According to HSE06 + one-dimensional multiphonon theory, interstitial Ta in monoclinic HfO2 in P21/c (net spin 1 μB at charge -2 and 0 μB at charge -3) (remark: one charge is never the lowest (negative U); the carrier changes its orbital on the way; such values missed their lab check badly, and real capture can be far faster) has a direct MPE electron capture cross section at room temperature (initial charge -2) of 1.9e-22 cm², a direct MPE electron capture cross section at 450 K (initial charge -2) of 3.2e-21 cm², an electron trapping coefficient at room temperature via direct multiphonon emission, trap charge state -2 prior to capture of 1.8e-15 cm³/s and an apparent activation energy for thermally activated electron capture, from σn(T) near 300 K, capture at charge -2 of 0.21 eV.
According to DD-r2SCAN + one-dimensional multiphonon theory with HSE06 coupling, the rhodium interstitial in beta-silicon nitride in No. 176 (net magnetization 1 μB (q = +2), 2 μB (q = +1)) (remark: a lower electronic state was found; other routes probably dominate; such values missed their lab check badly, and real capture can be far faster) has a hole capture cross section by direct multiphonon emission at room temperature for the defect in charge state +1 of 1.8e-21 cm².
At the HSE06 + one-dimensional multiphonon theory level, silver on the gallium site in gallium nitride (net magnetization 2 μB (q = 0), 1 μB (q = -1)) (remark: from an extrapolated curve; other routes probably dominate; such values missed their lab check badly, and real capture can be far faster) shows a hole capture cross section by direct multiphonon emission at room temperature for the defect in charge state -1 of 3.3e-17 cm², a hole capture cross section by direct multiphonon emission at 150 K for the defect in charge state -1 of 2.5e-17 cm², a hole capture cross section by direct multiphonon emission at 450 K for the defect in charge state -1 of 6.6e-17 cm², a direct multiphonon rate coefficient for hole capture at room temperature into the defect with initial charge q = -1 of 3.3e-10 cm³/s and an Ea of the hole-capture cross-section σp(T) around 300 K (initial charge state q = -1) of 0.03 eV.
According to r2SCAN + one-dimensional multiphonon theory with HSE06 coupling, antimony on the aluminum site in sapphire (alumina) (total spin moment of 1 μB in the -3 charge state and 0 μB in the -4 charge state, with a metastable structure in the -3 charge state) (remark: one charge is never the lowest (negative U); an unsure charge correction; the carrier changes its orbital on the way; the repulsion is overstated; depends on where the coupling is taken; such values missed their lab check badly, and real capture can be far faster) has a direct MPE electron capture cross section at room temperature (initial charge -3) of 6.6e-24 cm².
At the DD-r2SCAN + one-dimensional multiphonon theory with HSE06 coupling level, the silicon self-interstitial in 4H-silicon carbide in No. 186 (net magnetization 1 μB (q = +1), 0 μB (q = 0)) (remark: a lower state was found; one charge is never the lowest (negative U); other routes probably dominate; such values missed their lab check badly, and real capture can be far faster) shows a direct MPE electron capture cross section at room temperature (initial charge +1) of 4.5e-19 cm².
According to HISS + one-dimensional multiphonon theory with HSE06 coupling, a substitutional tin dopant next to a silicon vacancy in silicon (net magnetization 1 μB (q = -1), 0 μB (q = -2)) (remark: it has rearranged away from the named sites; other routes probably dominate; such values missed their lab check badly, and real capture can be far faster) has a direct MPE electron capture cross section at room temperature (initial charge -1) of 6.4e-19 cm².
At the HSE06 + one-dimensional multiphonon theory level, the fluorine interstitial next to the hydrogen interstitial in monoclinic IGZO in No. 10 (no cation disorder, net spin moment per supercell 2 μB in charge state +2 and 1 μB in charge state +1) (remark: the same atoms are lower as another defect; from an extrapolated curve; other routes probably dominate; such values missed their lab check badly, and real capture can be far faster) shows a direct MPE electron capture cross section at room temperature (initial charge +2) of 5e-23 cm², a direct MPE electron capture cross section at 150 K (initial charge +2) of 1e-24 cm², a direct MPE electron capture cross section at 450 K (initial charge +2) of 1.3e-21 cm², an electron trapping coefficient at room temperature via direct multiphonon emission, trap charge state +2 prior to capture of 1.2e-15 cm³/s and an apparent activation energy for thermally activated electron capture, from σn(T) near 300 K, capture at charge +2 of 0.20 eV.
At the r2SCAN + one-dimensional multiphonon theory with HSE06 coupling level, rhenium on the silicon site in alpha-quartz silica in No. 154 (total spin moment of 1 μB in the 0 charge state and 2 μB in the -1 charge state, with a metastable structure in the -1 charge state) (remark: from an extrapolated curve; other routes probably dominate; depends on where the coupling is taken; such values missed their lab check badly, and real capture can be far faster) shows a direct MPE electron capture cross section at room temperature (initial charge 0) of 8.3e-18 cm².